Calculated properties

Within scalar-relativistic r2SCAN, an isolated pair of neutral Rb and Xe atoms (lowest electronic state found, spin-unrestricted) is found to have a ⟨S²⟩ at 0.3 Å of 0.76, a ⟨S²⟩ at 0.35 Å of 0.76, a ⟨S²⟩ at 0.4 Å of 0.75, a ⟨S²⟩ at 0.45 Å of 0.75, a ⟨S²⟩ at 0.5 Å of 8.76 and a ⟨S²⟩ at 0.6 Å of 3.93.
a two-atom system of uncharged Li and K in free space (lowest electronic state found, spin-unrestricted) was studied in scalar-relativistic r2SCAN, where its ⟨S²⟩ at 1.2 Å equals 0.00, its ⟨S²⟩ at 1.3 Å equals 0.00, its ⟨S²⟩ at 1.4 Å equals 0.00, its ⟨S²⟩ at 1.5 Å equals 0.00, its ⟨S²⟩ at 1.6 Å equals 0.00 and its ⟨S²⟩ at 1.8 Å equals 0.01.
a two-atom system of uncharged C and Cu in free space (lowest electronic state found, spin-unrestricted) was studied in scalar-relativistic r2SCAN, where its ⟨S²⟩ at 0.9 Å equals 3.75, its ⟨S²⟩ at 1 Å equals 3.75, its ⟨S²⟩ at 1.1 Å equals 3.76, its ⟨S²⟩ at 1.2 Å equals 3.76, its ⟨S²⟩ at 1.3 Å equals 3.77 and its ⟨S²⟩ at 1.4 Å equals 3.77.
Within scalar-relativistic r2SCAN, a two-atom system of uncharged Tc and Sn in free space (lowest electronic state found, spin-unrestricted) is found to have a ⟨S²⟩ at 0.8 Å of 0.75, a ⟨S²⟩ at 0.9 Å of 0.75, a ⟨S²⟩ at 1 Å of 0.75, a ⟨S²⟩ at 1.1 Å of 0.76, a ⟨S²⟩ at 1.2 Å of 0.76 and a ⟨S²⟩ at 1.3 Å of 0.76.
Within scalar-relativistic r2SCAN, an isolated pair of neutral Ti and Ag atoms (lowest electronic state found, spin-unrestricted) is found to have a ⟨S²⟩ at 0.25 Å of 0.75, a ⟨S²⟩ at 0.3 Å of 0.76, a ⟨S²⟩ at 0.35 Å of 0.75, a ⟨S²⟩ at 0.4 Å of 0.75, a ⟨S²⟩ at 0.45 Å of 0.75 and a ⟨S²⟩ at 0.5 Å of 0.78.
Within scalar-relativistic r2SCAN, a two-atom system of uncharged S and Ta in free space (lowest electronic state found, spin-unrestricted) is found to have a ⟨S²⟩ at 0.25 Å of 0.75, a ⟨S²⟩ at 0.3 Å of 0.75, a ⟨S²⟩ at 0.35 Å of 0.76, a ⟨S²⟩ at 0.4 Å of 0.76, a ⟨S²⟩ at 0.45 Å of 0.76 and a ⟨S²⟩ at 0.5 Å of 0.75.
a two-atom system of uncharged Ni and Zn in free space (lowest electronic state found, spin-unrestricted) was studied in scalar-relativistic r2SCAN, where its ⟨S²⟩ at 0.6 Å equals 0.00, its ⟨S²⟩ at 0.7 Å equals 2.01, its ⟨S²⟩ at 0.8 Å equals 2.09, its ⟨S²⟩ at 0.9 Å equals 2.06, its ⟨S²⟩ at 1 Å equals 2.01 and its ⟨S²⟩ at 1.1 Å equals 0.60.
a two-atom system of uncharged Ne and Zn in free space (lowest electronic state found, spin-unrestricted) was studied in scalar-relativistic r2SCAN, where its ⟨S²⟩ at 0.45 Å equals 0.00, its ⟨S²⟩ at 0.5 Å equals 0.00, its ⟨S²⟩ at 0.6 Å equals 2.00, its ⟨S²⟩ at 0.7 Å equals 2.01, its ⟨S²⟩ at 0.8 Å equals 2.00 and its ⟨S²⟩ at 0.9 Å equals 0.00.
Within scalar-relativistic r2SCAN, an isolated pair of neutral Be and Na atoms (lowest electronic state found, spin-unrestricted) is found to have a ⟨S²⟩ at 1.2 Å of 0.77, a ⟨S²⟩ at 1.3 Å of 0.77, a ⟨S²⟩ at 1.4 Å of 0.77, a ⟨S²⟩ at 1.5 Å of 0.77, a ⟨S²⟩ at 1.6 Å of 0.77 and a ⟨S²⟩ at 1.8 Å of 0.76.
a two-atom system of uncharged Pd and Cs in free space (lowest electronic state found, spin-unrestricted) was studied in scalar-relativistic r2SCAN, where its ⟨S²⟩ at 0.35 Å equals 0.75, its ⟨S²⟩ at 0.4 Å equals 0.75, its ⟨S²⟩ at 0.45 Å equals 0.75, its ⟨S²⟩ at 0.5 Å equals 0.75, its ⟨S²⟩ at 0.6 Å equals 3.76 and its ⟨S²⟩ at 0.7 Å equals 3.76.
Within scalar-relativistic r2SCAN, a two-atom system of uncharged N and Nb in free space (lowest electronic state found, spin-unrestricted) is found to have a ⟨S²⟩ at 0.15 Å of 0.00, a ⟨S²⟩ at 0.2 Å of 0.00, a ⟨S²⟩ at 0.25 Å of 2.00, a ⟨S²⟩ at 0.3 Å of 2.01, a ⟨S²⟩ at 0.35 Å of 2.01 and a ⟨S²⟩ at 0.4 Å of 2.00.
a two-atom system of uncharged He and In in free space (lowest electronic state found, spin-unrestricted) was studied in scalar-relativistic r2SCAN, where its ⟨S²⟩ at 0.7 Å equals 0.76, its ⟨S²⟩ at 0.8 Å equals 0.76, its ⟨S²⟩ at 0.9 Å equals 0.76, its ⟨S²⟩ at 1 Å equals 0.76, its ⟨S²⟩ at 1.1 Å equals 0.76 and its ⟨S²⟩ at 1.2 Å equals 0.76.
a two-atom system of uncharged Ar and Cr in free space (lowest electronic state found, spin-unrestricted) was studied in scalar-relativistic r2SCAN, where its ⟨S²⟩ at 3 Å equals 12.
a two-atom system of uncharged Ge and Rh in free space (lowest electronic state found, spin-unrestricted) was studied in scalar-relativistic r2SCAN, where its ⟨S²⟩ at 0.7 Å equals 0.76, its ⟨S²⟩ at 0.8 Å equals 0.76, its ⟨S²⟩ at 0.9 Å equals 3.76, its ⟨S²⟩ at 1 Å equals 3.76, its ⟨S²⟩ at 1.1 Å equals 0.75 and its ⟨S²⟩ at 1.2 Å equals 0.75.
Within scalar-relativistic r2SCAN, a two-atom system of uncharged P and La in free space (lowest electronic state found, spin-unrestricted) is found to have a ⟨S²⟩ at 2 Å of 0.00 and a ⟨S²⟩ at 2.2 Å of 0.00.
a two-atom system of uncharged W and Pb in free space (lowest electronic state found, spin-unrestricted) was studied in scalar-relativistic r2SCAN, where its ⟨S²⟩ at 1.6 Å equals 2.44, its ⟨S²⟩ at 1.8 Å equals 6.12, its ⟨S²⟩ at 2 Å equals 6.22, its ⟨S²⟩ at 2.2 Å equals 6.44, its ⟨S²⟩ at 2.4 Å equals 6.30 and its ⟨S²⟩ at 2.6 Å equals 6.54.